Computed values

crystal; space group; method; bulk modulus B0 [GPa]
antiperovskite Sc3InB; -; PET-OMAD-S (machine-learned potential); 75
TiAlCu2; P4mm; EAM (force field); 86